Relaxed structures from a DFT study of Te on P's site at the P core of the 30° Shockley partial in InP (F-43m)

They can include metastable forms and reference structures, such as a clean host or a free molecule. Learned potentials proposed many of the starting structures, and made any amorphous part.

The defect in the dipole's cell (In288P287Te, charge +1), relaxed in r2SCAN:
576
Lattice="22.3452 -20.4671 0.9988 21.172 20.4671 -0.9253 0 0 16.707" pbc="T T T"
P 13.008 9.794 -0.4
In 27.551 7.213 -0.257
P 27.514 9.77 -0.261
In 15.439 10.635 -0.27
In 29.908 10.633 -0.345
P 17.901 6.388 -0.223
P 25.145 6.371 -0.195
In 20.321 7.226 -0.189
P 20.284 9.78 -0.206
In 22.698 10.621 -0.204
P 15.465 13.194 -0.246
P 22.691 13.177 -0.166
In 17.89 14.042 -0.171
In 25.096 14.016 -0.206
In 25.223 3.816 -0.133
P 17.961 16.599 -0.078
P 25.109 16.572 -0.125
In 20.382 17.466 -0.06
In 15.864 0.437 0.04
In 22.942 0.414 0.028
P 13.52 -0.481 0.145
In 20.703 -2.985 0.174
In 27.997 -2.978 0.239
In 13.553 -3.042 0.292
P 30.529 -7.224 0.397
P 32.974 -3.739 0.371
In 11.18 -6.591 0.474
In 32.949 -6.315 0.487
P 11.234 -4.073 0.472
P 8.737 -7.29 0.612
In 6.328 -3.065 0.7
In 35.415 -2.925 0.85
P 6.343 -0.494 0.779
In 4.024 0.449 0.975
P 42.96 -0.442 1.096
In 6.707 3.902 1.081
In 40.563 0.424 1.165
P 4.335 2.991 1.228
P 35.618 -0.394 1.279
P 6.911 6.415 1.409
In 35.923 3.885 1.517
P 10.005 -0.68 1.61
P 35.969 6.436 1.556
In 9.367 7.212 1.611
P 11.935 2.927 1.716
P 33.52 3.126 1.689
In 31.147 7.282 1.7
P 31.131 9.829 1.726
In 11.798 10.682 1.667
In 14.355 3.833 1.841
P 14.256 6.389 1.773
P 28.763 6.384 1.826
P 16.659 9.791 1.828
In 26.314 10.619 1.835
In 28.828 3.823 1.889
P 21.529 6.376 1.906
In 16.685 7.235 1.857
In 23.941 7.22 1.893
P 23.905 9.777 1.881
In 19.08 10.634 1.882
P 19.091 13.192 1.92
P 26.303 13.178 1.869
In 21.505 14.041 1.933
P 31.262 -0.454 1.98
P 19.192 2.975 1.96
P 26.429 2.968 1.959
In 21.606 3.822 1.973
P 21.561 16.601 2.025
In 23.97 17.458 1.994
P 24.176 -0.441 2.113
In 19.352 0.426 2.138
In 26.577 0.415 2.074
P 16.949 -0.428 2.19
In 12.257 0.411 2.155
P 19.524 -17.483 2.298
In 21.925 -16.616 2.251
P 22 -14.06 2.335
In 24.409 -13.203 2.335
In 21.994 -6.39 2.342
P 21.929 -3.836 2.266
In 17.105 -2.983 2.301
In 24.342 -2.99 2.274
In 33.507 0.66 2.333
In 17.197 -13.193 2.397
P 17.201 -10.638 2.425
P 24.442 -10.647 2.373
In 19.607 -9.792 2.376
In 26.859 -9.797 2.42
P 19.583 -7.237 2.359
P 26.855 -7.242 2.389
In 14.753 -6.41 2.446
P 14.71 -3.85 2.407
P 29.232 -3.837 2.361
In 31.652 -2.949 2.396
In 29.277 -6.391 2.465
In 9.978 -3.153 2.463
P 31.727 -10.683 2.569
In 12.376 -9.828 2.563
P 12.358 -7.276 2.603
P 34.162 -7.214 2.603
In 7.531 -6.446 2.708
In 7.784 0.136 2.74
In 36.598 -6.395 2.83
P 7.555 -3.885 2.759
P 36.656 -3.838 2.92
In 39.102 -3.007 3.017
P 2.97 -0.443 3.097
P 39.369 -0.459 3.235
In 0.577 0.433 3.158
In 36.977 0.374 3.348
Te 8.174 2.923 3.39
P 37.096 2.958 3.57
P 10.617 6.373 3.746
In 34.773 7.265 3.662
In 10.915 3.842 3.83
In 32.379 3.985 3.805
P 32.345 6.513 3.792
In 13.047 7.261 3.846
P 13.02 9.819 3.779
In 29.926 10.651 3.826
In 27.559 7.233 3.915
P 27.525 9.79 3.915
In 15.449 10.655 3.907
P 15.46 13.213 3.932
P 15.543 2.974 3.984
P 30.036 2.966 3.964
In 17.974 3.821 4.035
In 25.222 3.821 4.04
P 17.896 6.377 3.958
P 25.154 6.378 3.979
In 20.317 7.224 3.99
P 20.289 9.781 3.971
In 22.703 10.629 3.974
P 22.711 13.188 4.011
In 17.885 14.048 4.011
In 25.12 14.036 3.974
In 30.123 0.387 4.108
P 22.819 2.97 4.068
P 17.943 16.604 4.112
P 25.177 16.601 4.056
In 20.361 17.464 4.123
P 27.732 -0.451 4.2
P 20.584 -0.437 4.212
In 15.674 0.427 4.243
In 22.979 0.419 4.193
P 23.124 -17.475 4.338
In 25.531 -16.593 4.349
In 20.722 -2.989 4.35
In 18.311 -16.627 4.395
P 25.616 -14.046 4.436
In 20.791 -13.206 4.43
P 23.207 -7.241 4.438
In 18.378 -6.395 4.45
P 18.32 -3.84 4.382
P 25.563 -3.843 4.382
In 27.983 -2.992 4.423
P 13.23 -0.438 4.373
P 18.387 -14.065 4.472
In 28.03 -13.197 4.496
P 20.811 -10.647 4.463
P 28.09 -10.64 4.519
In 16.001 -9.801 4.525
In 23.222 -9.796 4.458
P 15.976 -7.248 4.517
In 25.625 -6.396 4.466
P 32.989 -3.727 4.545
In 13.481 -2.996 4.475
P 13.603 -10.658 4.619
In 30.518 -9.788 4.636
P 30.533 -7.219 4.573
In 11.118 -6.375 4.667
In 32.953 -6.307 4.663
P 11.063 -3.779 4.682
P 8.733 -7.26 4.788
In 6.421 -3.043 4.907
In 35.456 -2.968 5.021
P 6.724 -0.474 4.999
In 4.283 0.418 5.133
In 33.594 0.653 5.131
P 42.88 -0.442 5.288
In 40.487 0.429 5.369
P 4.406 2.982 5.432
P 35.841 -0.471 5.482
P 6.928 6.456 5.606
In 6.757 3.936 5.699
In 35.95 3.894 5.675
P 35.977 6.443 5.738
In 9.384 7.232 5.819
P 33.564 3.103 5.861
In 31.14 7.294 5.898
P 31.129 9.838 5.907
In 11.801 10.69 5.85
P 11.921 2.898 6.011
In 28.816 3.829 6.03
P 14.249 6.376 5.958
P 28.758 6.389 5.998
In 16.68 7.23 6.035
P 16.657 9.788 6.003
In 26.313 10.615 6.013
P 19.201 2.977 6.137
P 26.419 2.969 6.133
In 14.35 3.817 6.072
In 21.613 3.823 6.149
P 21.532 6.377 6.082
In 23.944 7.219 6.067
P 23.905 9.775 6.058
In 19.081 10.632 6.058
P 19.096 13.189 6.092
P 26.299 13.171 6.054
In 21.51 14.043 6.105
P 31.471 -0.381 6.183
P 21.57 16.603 6.19
In 23.977 17.473 6.155
P 16.974 -0.437 6.287
P 24.149 -0.445 6.306
In 19.371 0.426 6.274
In 26.54 0.416 6.275
In 21.911 -16.612 6.429
P 19.507 -17.48 6.474
P 21.996 -14.056 6.514
In 24.403 -13.19 6.528
P 19.581 -7.236 6.543
In 21.992 -6.392 6.523
P 14.713 -3.858 6.535
P 21.925 -3.838 6.452
P 29.259 -3.813 6.533
In 17.106 -2.991 6.457
In 24.338 -2.993 6.456
In 17.205 -13.189 6.573
P 17.203 -10.635 6.61
P 24.444 -10.636 6.55
In 19.609 -9.791 6.557
In 26.863 -9.788 6.599
P 26.865 -7.231 6.564
In 14.76 -6.415 6.604
In 29.29 -6.373 6.641
In 31.681 -2.903 6.572
In 12.129 0.382 6.571
P 31.732 -10.67 6.745
In 12.376 -9.831 6.699
P 12.363 -7.281 6.694
P 34.162 -7.208 6.782
In 7.529 -6.466 6.901
In 9.93 -3.11 6.907
In 36.598 -6.395 7.022
P 7.533 -3.916 6.994
P 36.645 -3.84 7.129
In 39.083 -2.991 7.207
P 3.002 -0.429 7.186
In 7.694 0.44 7.22
In 0.602 0.435 7.276
P 39.31 -0.44 7.459
In 36.917 0.454 7.604
P 8.104 2.958 7.628
P 9.944 -0.629 7.732
P 37.097 3.008 7.76
In 34.761 7.277 7.837
P 10.587 6.34 7.93
In 10.576 3.773 7.981
In 32.364 3.901 7.951
P 32.353 6.455 7.957
In 13.016 7.232 8.025
P 13.01 9.8 7.956
In 29.911 10.634 8.008
P 29.999 3 8.128
P 17.906 6.393 8.135
In 27.553 7.214 8.096
P 20.289 9.785 8.15
P 27.515 9.772 8.094
In 15.442 10.639 8.084
P 15.467 13.197 8.108
In 30.178 0.453 8.212
P 15.588 2.977 8.176
P 22.817 2.967 8.25
In 17.998 3.843 8.215
In 25.223 3.817 8.221
P 25.146 6.372 8.159
In 20.326 7.231 8.166
In 22.703 10.628 8.151
P 22.7 13.185 8.189
In 17.892 14.045 8.183
In 25.105 14.03 8.151
P 25.128 16.588 8.233
P 27.784 -0.434 8.346
P 17.962 16.601 8.276
In 20.383 17.468 8.296
P 20.538 -0.432 8.399
In 15.876 0.439 8.397
In 22.943 0.415 8.381
P 23.116 -17.475 8.508
In 25.521 -16.606 8.525
In 20.704 -2.984 8.527
P 13.536 -0.483 8.507
In 18.324 -16.617 8.581
P 25.628 -14.05 8.605
In 20.794 -13.202 8.611
P 20.817 -10.645 8.64
In 23.228 -9.792 8.639
P 23.215 -7.237 8.614
In 18.364 -6.39 8.629
In 25.632 -6.389 8.641
P 18.296 -3.833 8.562
P 25.577 -3.835 8.556
In 13.555 -3.042 8.649
In 27.997 -2.977 8.592
P 18.39 -14.057 8.652
In 28.042 -13.176 8.701
P 28.087 -10.625 8.704
In 15.985 -9.796 8.702
P 15.957 -7.238 8.698
P 32.975 -3.736 8.725
P 13.576 -10.632 8.795
In 30.519 -9.786 8.816
P 30.529 -7.218 8.751
In 11.179 -6.574 8.832
In 32.95 -6.312 8.843
P 11.23 -4.055 8.839
P 8.741 -7.29 8.969
In 6.343 -3.014 9.082
In 35.415 -2.924 9.204
P 6.392 -0.445 9.206
In 4.058 0.47 9.342
P 42.96 -0.441 9.451
In 40.564 0.425 9.519
P 35.617 -0.393 9.632
P 4.404 3.005 9.603
In 6.852 3.84 9.696
P 6.921 6.397 9.783
In 35.922 3.885 9.869
P 35.968 6.436 9.909
P 9.981 -0.64 9.975
P 33.518 3.126 10.041
In 9.357 7.221 9.989
In 11.798 10.682 10.026
P 11.901 2.924 10.094
P 14.252 6.387 10.129
In 31.148 7.28 10.053
P 31.133 9.826 10.078
In 14.315 3.833 10.215
In 28.829 3.823 10.241
P 28.764 6.383 10.179
In 16.68 7.233 10.213
In 23.943 7.222 10.248
P 16.657 9.789 10.183
P 23.906 9.778 10.236
In 19.078 10.634 10.236
In 26.314 10.621 10.189
P 26.306 13.179 10.223
P 31.262 -0.453 10.334
P 19.197 2.975 10.322
P 26.43 2.968 10.312
In 21.609 3.823 10.33
P 21.53 6.377 10.262
P 19.091 13.191 10.274
In 21.506 14.042 10.287
In 23.971 17.464 10.347
In 26.578 0.415 10.427
P 21.563 16.601 10.379
P 16.954 -0.429 10.547
P 24.176 -0.441 10.467
In 12.248 0.408 10.501
In 19.356 0.426 10.494
In 21.919 -16.614 10.611
P 21.929 -3.836 10.619
In 24.342 -2.99 10.627
P 19.52 -17.482 10.653
P 22.001 -14.058 10.69
In 17.196 -13.192 10.749
In 24.411 -13.202 10.701
P 24.442 -10.645 10.729
In 19.607 -9.791 10.729
P 19.584 -7.236 10.712
P 26.853 -7.235 10.745
In 21.994 -6.39 10.695
P 29.232 -3.834 10.714
In 17.107 -2.983 10.656
In 33.506 0.661 10.686
P 17.201 -10.638 10.778
In 26.856 -9.788 10.783
In 14.755 -6.409 10.8
In 29.277 -6.388 10.82
P 14.713 -3.851 10.763
In 9.964 -3.11 10.82
In 31.652 -2.948 10.75
P 31.728 -10.676 10.925
In 12.377 -9.826 10.915
P 12.36 -7.274 10.955
P 34.163 -7.214 10.958
In 7.533 -6.444 11.062
P 7.561 -3.889 11.116
In 7.827 0.422 11.137
In 36.598 -6.395 11.184
P 36.655 -3.838 11.274
In 39.101 -3.008 11.37
P 2.971 -0.441 11.445
In 0.58 0.435 11.51
P 39.366 -0.46 11.587
In 36.975 0.374 11.701
P 8.145 2.92 11.735
P 37.091 2.958 11.923
In 34.774 7.264 12.015
In 10.599 3.732 12.118
P 10.587 6.313 12.092
P 32.345 6.513 12.146
P 13.007 9.79 12.132
In 32.379 3.984 12.158
In 13.006 7.221 12.197
In 29.928 10.646 12.178
P 15.532 2.969 12.336
P 30.036 2.966 12.318
P 17.892 6.375 12.312
P 25.155 6.377 12.333
In 20.314 7.222 12.344
In 27.56 7.231 12.268
P 20.287 9.78 12.325
P 27.526 9.788 12.268
In 15.434 10.64 12.26
In 22.702 10.629 12.327
P 15.454 13.201 12.285
In 25.122 14.043 12.325
P 22.823 2.969 12.423
In 17.962 3.819 12.39
In 25.225 3.821 12.393
P 22.713 13.19 12.364
In 17.879 14.041 12.364
P 25.187 16.607 12.405
In 22.98 0.418 12.547
In 30.123 0.388 12.462
P 17.938 16.598 12.465
In 20.356 17.461 12.473
P 27.732 -0.45 12.554
P 20.586 -0.439 12.568
In 15.667 0.424 12.595
P 23.124 -17.474 12.69
In 18.304 -16.626 12.747
In 25.538 -16.608 12.694
P 18.321 -3.842 12.736
P 25.562 -3.839 12.736
In 20.723 -2.99 12.704
P 13.224 -0.439 12.724
P 18.384 -14.064 12.825
P 25.625 -14.052 12.789
In 20.788 -13.204 12.783
P 20.809 -10.646 12.817
In 23.22 -9.794 12.812
P 23.206 -7.239 12.792
In 18.379 -6.396 12.804
In 25.622 -6.391 12.821
In 13.479 -2.993 12.827
In 27.983 -2.991 12.777
In 28.045 -13.198 12.859
P 28.089 -10.639 12.875
In 16.001 -9.801 12.878
P 15.977 -7.249 12.871
P 30.532 -7.217 12.927
P 32.989 -3.727 12.899
P 13.604 -10.66 12.97
In 30.516 -9.786 12.991
In 11.117 -6.372 13.015
In 32.953 -6.308 13.017
P 11.062 -3.777 13.027
P 8.736 -7.267 13.137
In 6.428 -3.012 13.243
P 6.733 -0.448 13.323
In 35.455 -2.968 13.375
In 4.287 0.425 13.477
In 33.594 0.653 13.485
P 42.872 -0.446 13.634
In 40.483 0.428 13.72
P 35.84 -0.471 13.836
P 4.438 2.98 13.763
In 6.873 3.821 13.788
P 6.93 6.382 13.939
In 35.949 3.894 14.03
P 35.977 6.442 14.092
In 9.36 7.216 14.141
P 33.564 3.103 14.216
In 11.796 10.68 14.198
P 11.843 2.885 14.299
P 14.234 6.361 14.307
In 31.14 7.293 14.252
P 31.129 9.837 14.261
In 14.281 3.799 14.395
In 28.817 3.829 14.384
P 21.53 6.374 14.435
P 28.758 6.388 14.352
In 16.665 7.219 14.386
In 23.943 7.217 14.42
P 16.649 9.778 14.355
P 23.902 9.772 14.411
In 19.073 10.625 14.41
In 26.311 10.611 14.364
P 19.091 13.183 14.445
P 26.296 13.166 14.405
P 31.47 -0.381 14.536
P 19.2 2.973 14.484
P 26.421 2.969 14.487
In 21.612 3.82 14.501
In 21.504 14.038 14.456
P 21.564 16.598 14.541
In 23.97 17.467 14.497
P 16.97 -0.439 14.64
In 19.367 0.423 14.627
In 26.54 0.416 14.629
P 24.149 -0.444 14.661
P 19.499 -17.481 14.825
In 21.901 -16.611 14.773
P 21.925 -3.838 14.807
In 17.105 -2.992 14.81
In 24.338 -2.992 14.811
P 21.994 -14.055 14.864
In 17.203 -13.189 14.927
In 24.403 -13.191 14.869
P 24.442 -10.637 14.902
In 19.608 -9.791 14.911
In 26.86 -9.783 14.948
P 19.581 -7.236 14.898
P 26.863 -7.227 14.918
In 21.991 -6.392 14.878
P 14.712 -3.859 14.887
P 29.259 -3.813 14.888
In 31.681 -2.904 14.926
In 12.111 0.397 14.916
P 17.202 -10.635 14.964
In 12.377 -9.835 15.05
P 12.363 -7.286 15.041
In 14.759 -6.416 14.957
In 29.289 -6.373 14.995
P 31.728 -10.681 15.095
P 34.16 -7.216 15.134
In 7.527 -6.476 15.244
P 7.531 -3.928 15.324
In 9.929 -3.126 15.252
In 36.594 -6.399 15.374
P 36.644 -3.844 15.482
P 2.986 -0.435 15.52
In 7.69 0.428 15.545
In 39.082 -2.994 15.559
In 0.59 0.432 15.62
P 39.309 -0.442 15.813
P 8.102 2.953 15.892
In 36.916 0.453 15.958
P 9.935 -0.65 16.078
P 37.096 3.008 16.114
In 34.761 7.277 16.192
In 10.569 3.767 16.307
In 32.365 3.901 16.306
P 10.582 6.334 16.262
P 32.353 6.455 16.313
In 13.012 7.226 16.373
P 15.577 2.972 16.492
P 29.999 3 16.483
In 30.178 0.453 16.566
P 22.816 2.966 16.602
In 17.989 3.838 16.554
P 27.785 -0.435 16.7
P 23.108 -17.478 16.846
In 25.512 -16.608 16.822
P 20.536 -0.433 16.752
In 18.324 -16.618 16.935
P 25.624 -14.054 16.949
P 18.295 -3.833 16.915
P 25.577 -3.835 16.911
P 18.39 -14.058 17.006
In 20.793 -13.203 16.962
In 28.043 -13.188 17.003
P 20.817 -10.646 16.994
P 28.087 -10.635 17.043
In 23.227 -9.793 16.99
P 23.214 -7.238 16.969
In 18.363 -6.39 16.983
In 25.631 -6.389 16.995
P 13.575 -10.632 17.149
In 15.984 -9.796 17.057
P 15.955 -7.239 17.052
In 30.518 -9.793 17.162
